Calculated properties

| compound | symmetry | theory | formation energy [eV per atom] |
|---|---|---|---|
| LaRhO3 | Imma | r²SCAN | -2.36 |